First-principles data

According to r2SCAN, CaOsRuO₆ (space group #149) (remark: doubtful) has an E_form of -1.67 eV atom⁻¹.